When ScPtNiGa in P63mc is calculated with MACE-MPA-0 (machine-learned potential), the elastic constant C44 is 47.69 GPa, the Poisson's ratio (Hill average) is 0.332, the longitudinal speed of sound in a polycrystal is 4.474 km/s, the transverse speed of sound in a polycrystal is 2.245 km/s and the elastic Debye temperature is 296.8 K.

When the (0001) surface plane of Sc$_4$Ir$_3$ intermetallic in R$\bar{3}$m (d$_{slab}$ = 21.9 Å) is calculated with hybrid DFT (HSE06), the density of states within about 0.2 eV of the Fermi level is 0.532 states/eV per atom.

We ran DFT (LDA) on Zr$_{Y}$ (site 2 of 2) in Y$_3$Zn$_2$Ga$_4$ intermetallic in C2/m (substituted fraction x = 1/9) (remark: doubtful: it includes the strain energy of another functional's geometry) and found that its substitution energy is 0.29 eV.

We ran PBEsol+DMFT on a (010) slab of PtNi$_2$ intermetallic (approx. thickness 11 Å, Pd instead of the outermost Ni) and found that its largest lasting moment of a d shell in the paramagnet is 0.420 μB, its largest instantaneous moment of a d shell is 1.062 μB and its mass enhancement of the quasiparticles is 1.772.

When a neutral K antisite on the Rb site (site 1 of 2) in monoclinic rubidium potassium thallium iodide (Rb2KTlI4) in P2/m (cell size N_atoms = 32) is calculated with DD-r2SCANH, the calculated widest gap near the Fermi level is 5.529 eV and the calculated gap between filled and empty levels is 5.529 eV.

We ran DFT (r2SCAN) on Se substituting for C (site 2 of 2) in Hf8C3N2 in C2/m (1 in 6) and found that its substitution energy is 2.77 eV.

We ran PET-OMat-S (machine-learned potential) on Zr$_2$Zn$_3$ intermetallic in Fdd2 and found that its volume is 18.0 Å³ per atom.

We ran WC on Cu4Zn2TiGeS8 in Pm (remark: doubtful: it includes the strain energy of another functional's geometry) and found that its energy of formation is -0.61 eV per atom.